DFT results

Within BLYP, Nb incorporated on the Al sublattice in L21 TiAlRu₂ (dopant: Nb, 25%) (remark: doubtful) is found to have a density of states within about 0.4 eV of the Fermi level of 0.404 states/eV per atom.
Within DFT-PBEsol, a neutral missing In atom in As3 Ga1 In2 (space group I4̄m2) (30 atoms per supercell, pure elements as reference) is found to have a defect formation energy of 3.1 eV.
Al1 Cu1 (001) (space group C2/m) (slab thickness = 13.0 Å) was studied in DFT (LDA), where its density of states within about 0.2 eV of the Fermi level equals 0.259 states/eV per atom.
Within revPBE+D3(BJ), C1 Ge3 (112̄0) (space group P3m1) (slab thickness = 5.4 Å) is found to have a work function of 4.5 eV.
A neutral O vacancy (next to 4 Ga) in α-Ga4GeO8 (space group C2/m) (26-atom cell) was studied in DFT (LDA), where its theoretical widest gap near the Fermi level equals 1.730 eV and its theoretical gap between filled and empty levels equals 1.730 eV.
A 2D form of Cu1 O2 Sn1 was studied in DFT-PBEsol, where its work function equals 4.6 eV.
As incorporated on the N sublattice (next to 6 Hf) in Al1 Hf2 N3 Ti2 (space group P6₃/mmc) (dopant: As, 16.7%) was studied in SCAN, where its density of states within about 0.4 eV of the Fermi level equals 0.346 states/eV per atom.
Within DFT-PBE, Sn incorporated on the Fe sublattice in Fe1 Nb1 O4 (space group F222) (1 of 8 replaced) is found to have a lattice constant a of 5.483 Å, a lattice constant b of 5.485 Å, a lattice constant c of 10.18 Å, a mean distance from the doped site to its 6 nearest neighbours of 2.102 Å and a change in volume per atom of 1.641 %.